Eu3Sn2Se2Te3 (space group C2/m); MS-PBEl; magnetic moment 2.1 μB per atom
GdScSi (space group I4/mmm); DFT (PBEsol); magnetic moment 2.6 μB per atom
FeIrO4 (space group I41md); DFT (PBEsol); magnetic moment 0.0 μB per atom
CoPd2Ni6 (space group C2/m); MS-B86bl; magnetic moment 0.8 μB per atom